formula, space group, case, theory, remark, result
Hg2MgS3, Cmc21, hole trapped by its own lattice distortion, r²SCAN+rVV10, no self-trapped carrier was found, energy gain of the trapped state over the delocalized state 0.00 eV
BBrO3Pb2, P321, N atom occupying an O lattice site (NO), r²SCAN with HSE06 band edges, -, "no-phonon line energy for electron trapping by the defect in charge state 0 2.74 eV; structural relaxation energy after a defect of charge 0 captures an electron 0.96 eV; mean phonon energy Eph for capture of an electron by the 0 charge state 62 meV; classical NMP barrier (e⁻ capture, initial charge state 0) 0.82 eV; emission peak energy for radiative electron capture in charge state 0 1.78 eV; emission bandwidth at room temperature for electron capture by a center of charge 0 0.63 eV"
φ-AgIn2, I4/mcm, "(101) surface, ending in In over Ag", r2SCAN meta-GGA, -, surface energy per unit area 0.57 J/m^2
SeTeZn2, P3m1, -, r²SCAN+rVV10, -, convex hull distance ΔE_hull 36 meV/atom; crystal binding energy relative to isolated atoms 2.79 eV atom⁻¹; crystal density 5.54 g/cm³; ΔHf (incl. SOC) -0.640 eV atom⁻¹
AgCdCuS4Si, I-4, "Cd on the Ag site (CdAg), growth conditions giving the lowest defect formation energy", r²SCAN with HSE06 band edges, -, formation energy at the VBM for charge state +1 -0.59 eV; formation energy at the VBM for charge state 0 1.49 eV; formation energy at the VBM for charge state -1 4.16 eV
N5Zr4, C2/m, "(31-2) surface plane, N-terminated, with Zr4N3 beneath", r2SCAN meta-GGA, -, "surface relaxation Δz of the outer N atoms (relative to the slab center, outward positive) 0.11 Å"
Mg2B24C, P-4n2, "(001) surface, ending in 2 B over 10 B, from the bulk band edges", HSE06 hybrid DFT, -, electron affinity 3.00 eV
Rh5Y, P6/mmm, "(0001) surface plane, terminated by 3 Rh, with YRh2 beneath", r2SCAN meta-GGA, -, WF 5.05 eV